Simulation summary

## Hf2SnC MAX phase in P63/mmc
DFT (PBEsol) results
net spin moment: 0.00 μB per atom

## LiPt2Ga in Fm-3m
DFT (PBE) results
net spin moment: 0.00 μB per atom

## ScTi3N4 in Pm-3m
DFT (r2SCAN) results
net spin moment: 0.00 μB per atom

## ordered NaSn0.5Ge0.5Br3 in R3
r²SCAN+rVV10 results
net spin moment: 0.00 μB per atom

## CdUO4 in Cmmm
r²SCAN+D4 results
net spin moment: 0.00 μB per atom

## Zr2CSb in P63/mmc
DFT (r2SCAN) results
net spin moment: 0.00 μB per atom

## rhombohedral AlF3
r²SCAN+rVV10 results
net spin moment: 0.00 μB per atom

## KSbTe2 in R-3m
DFT (r2SCAN) results
net spin moment: 0.00 μB per atom

## ScInS3 in R-3
r²SCAN+rVV10 results
net spin moment: 0.00 μB per atom

## YAlS3 in Ama2
r²SCAN+rVV10 results
net spin moment: 0.00 μB per atom

## Na2LiInP2 in Ibam
r²SCAN+rVV10 results
net spin moment: 0.00 μB per atom

## Cs2Zn(N3)4 in I-42m
DFT (r2SCAN) results
net spin moment: 0.00 μB per atom

## CuTh2Te6 in Pm
DFT (LDA) results
net spin moment: 0.00 μB per atom

## Ga2AlP3 in Cmc21
DFT (r2SCAN) results
net spin moment: 0.00 μB per atom

## Li2ZnGeS4 in Pmn21
DFT (r2SCAN) results
net spin moment: 0.00 μB per atom

## NbO2F in P-6m2
DFT (r2SCAN) results
net spin moment: 0.00 μB per atom

## PtHf2Se6 in P-3m1
r²SCAN+D4 results
net spin moment: 0.00 μB per atom

## Ba3Mg26P6 in P4/mmm
DFT (r2SCAN) results
net spin moment: 0.00 μB per atom

## ThOs2Ge2 in I4/mmm
DFT (r2SCAN) results
net spin moment: 0.00 μB per atom

## LiBeN in P63/mmc
r²SCAN+rVV10 results
net spin moment: 0.00 μB per atom

## MgPtGe in Pnma
DFT (r2SCAN) results
net spin moment: 0.00 μB per atom

## Au2Ga2Sb in I4/mmm
DFT (PBEsol) results
net spin moment: 0.00 μB per atom

## Ca2HgAs2 in Cmc21
hybrid DFT (HSE06) results
net spin moment: 0.00 μB per atom

## KPb3 in Pm-3m
DFT (r2SCAN) results
net spin moment: 0.00 μB per atom